DFT results

We ran r²SCAN+rVV10 on monoclinic (P21/c) Hf0.5Zr0.5O2 with Zn on 3.12% of the cation sites and compensating vacancies on 1.56% of the O sites (clamped to the polar phase's (111) plane at +2% biaxial strain, in its own lowest orientation, one quasi-random Zr16Hf15ZnO63 cell) and found that its effective coordination number of O is 3.4 and its mean bond length of O is 2.127 Å.